Calculated properties

1. Zn3Ag5 (space group Amm2): LAK (remark: doubtful: it includes the strain energy of another functional's geometry) energy of mixing from Zn and Ag in the P63/mmc structure 34.49 meV/atom